compound & space group & method & density of electronic states g(E) within roughly 0.4 eV on either side of the Fermi level [states/eV per atom] \\
\hline
InZn2YMg & F222 & r2SCAN+SOC & 0.431 \\